B2GP-PLYP-D3(BJ)//ωB97X-D3(BJ) predicts that the gas-phase DEA reaction AlHI + e⁻ → AlI⁻ + H (remark: not checked against measurements) has a thermodynamic threshold (T = 0 K) of 1.10 eV.
ωB97M-V//ωB97X-D3(BJ) predicts that the gas-phase dissociative electron attachment e⁻ + SiEt3Cl → SiEt2Cl + C2H5⁻ (remark: not checked against measurements) has a thermodynamic threshold (T = 0 K) of 4.11 eV.
CCSD(T)//ωB97X-D3(BJ) predicts that electron-impact ion-pair formation from gas-phase GeH₃Br giving GeH₃⁺ and Br⁻ (remark: not checked against measurements) has a thermodynamic threshold (T = 0 K) of 8.18 eV.
B2GP-PLYP-D3(BJ)//ωB97X-D3(BJ) gives the gas-phase dissociative ionization e⁻ + SiEt3Cl → SiEt3⁺ + Cl + 2 e⁻ (remark: not checked against measurements) a thermodynamic threshold (T = 0 K) of 10.98 eV.
r2SCAN-D4//ωB97X-D3(BJ) gives the gas-phase dissociative electron attachment e⁻ + ReO(OMe) → Re(OMe)⁻ + O (remark: not checked against measurements) a thermodynamic threshold (T = 0 K) of 6.56 eV.
ωB97M-V//ωB97X-D3(BJ) gives the gas-phase ion-pair formation e⁻ + InCl3(thf) → InCl3⁻ + THF⁺ + e⁻ (thf: tetrahydrofuran) (remark: not checked against measurements) a thermodynamic threshold (T = 0 K) of 7.99 eV.
ωB97M-V//ωB97X-D3(BJ) gives the gas-phase dissociative ionization e⁻ + GaMe(OiPr) → GaMe + OiPr⁺ (rearranged) + 2 e⁻ (remark: not checked against measurements) a thermodynamic threshold (T = 0 K) of 7.83 eV.
r2SCAN-D4//ωB97X-D3(BJ) gives the gas-phase electron-impact ion-pair formation N₂H₂ + e⁻ → NH⁺ + NH⁻ + e⁻ (parent molecule: diazene) (remark: not checked against measurements; a ground state's spin is unsure) a thermodynamic threshold (T = 0 K) of 18.24 eV.
ωB97M-V//ωB97X-D3(BJ) gives the gas-phase dissociative electron attachment e⁻ + Rh(OMe) → Rh + OCH3⁻ (remark: not checked against measurements; a ground state's spin is unsure; an atom's spin-orbit lowering may be too small) a thermodynamic threshold (T = 0 K) of 1.21 eV.
r2SCAN-D4//ωB97X-D3(BJ) gives the gas-phase dissociative electron attachment e⁻ + AlH2(SiMe3) → AlH2⁻ + SiMe3 (remark: not checked against measurements) a thermodynamic threshold (T = 0 K) of 1.74 eV.
B2GP-PLYP-D3(BJ)//ωB97X-D3(BJ) predicts that the gas-phase dissociative ionization e⁻ + HfCp(NH2) → Hf(NH2)⁺ + Cp + 2 e⁻ (remark: not checked against measurements) has a thermodynamic threshold (T = 0 K) of 10.69 eV.
r2SCAN-D4//ωB97X-D3(BJ) gives the gas-phase dissociative ionization e⁻ + Si(vinyl) → Si + C2H3⁺ + 2 e⁻ (remark: not checked against measurements) a thermodynamic threshold (T = 0 K) of 12.12 eV.
CCSD(T)//ωB97X-D3(BJ) gives the gas-phase DEA reaction CaF₂ + e⁻ → CaF + F⁻ (remark: not checked against measurements) a thermodynamic threshold (T = 0 K) of 2.72 eV.
r2SCAN-D4//ωB97X-D3(BJ) predicts that the gas-phase dissociative ionization e⁻ + ZnEt(OEt) → Zn(OEt) + C2H5⁺ + 2 e⁻ (remark: not checked against measurements) has a thermodynamic threshold (T = 0 K) of 11.01 eV.
ωB97M-V//ωB97X-D3(BJ) predicts that the gas-phase dissociative ionization e⁻ + SnMe(NH2) → SnMe⁺ + NH2 + 2 e⁻ (remark: not checked against measurements) has a thermodynamic threshold (T = 0 K) of 9.96 eV.
ωB97M-V//ωB97X-D3(BJ) predicts that the gas-phase ion-pair formation e⁻ + Nb(NtBu)Br → NbBr⁻ + NtBu⁺ (rearranged) + e⁻ (remark: not checked against measurements; a ground state's spin is unsure) has a thermodynamic threshold (T = 0 K) of 10.19 eV.
r2SCAN-D4//ωB97X-D3(BJ) predicts that the gas-phase dissociative ionization e⁻ + CH3CF2 → CF2⁺ + CH3 + 2 e⁻ (parent molecule: 1,1-difluoroethyl radical) (remark: not checked against measurements) has a thermodynamic threshold (T = 0 K) of 13.73 eV.
CCSD(T)//ωB97X-D3(BJ) gives the gas-phase DEA reaction IrOI + e⁻ → IrO⁻ + I (remark: not checked against measurements; some of this molecule's thresholds have a large triples correction; a ground state's spin is unsure) a thermodynamic threshold (T = 0 K) of 0.79 eV.
B2GP-PLYP-D3(BJ)//ωB97X-D3(BJ) predicts that the gas-phase ion-pair formation e⁻ + nPrCHO → CH2CH2CHO⁺ (much stretched) + CH3⁻ + e⁻ (parent molecule: butanal) (remark: not checked against measurements; DFT may falsely share the charge between the ion's pieces) has a thermodynamic threshold (T = 0 K) of 11.79 eV.
B2GP-PLYP-D3(BJ)//ωB97X-D3(BJ) predicts that the gas-phase dissociative ionization e⁻ + GeH2(NMe3) → GeH2 + NMe3⁺ + 2 e⁻ (remark: not checked against measurements) has a thermodynamic threshold (T = 0 K) of 8.96 eV.
PBE0-D3(BJ)//ωB97X-D3(BJ) gives the gas-phase DEA reaction IrF₃(OH) + e⁻ → IrF₂(OH) + F⁻ (remark: not checked against measurements) a thermodynamic threshold (T = 0 K) of 0.53 eV.
B2GP-PLYP-D3(BJ)//ωB97X-D3(BJ) predicts that the gas-phase dissociative electron attachment e⁻ + InMe2F → InMeF + CH3⁻ (remark: not checked against measurements) has a thermodynamic threshold (T = 0 K) of 2.63 eV.
PBE0-D3(BJ)//ωB97X-D3(BJ) gives the gas-phase ion-pair formation e⁻ + In(OMe)3 → In(OMe)2⁻ + OCH3⁺ (rearranged) + e⁻ (remark: not checked against measurements) a thermodynamic threshold (T = 0 K) of 7.48 eV.
r2SCAN-D4//ωB97X-D3(BJ) gives the gas-phase dissociative ionization e⁻ + VO(NH2) → V(NH2) + O⁺ + 2 e⁻ (remark: not checked against measurements) a thermodynamic threshold (T = 0 K) of 20.03 eV.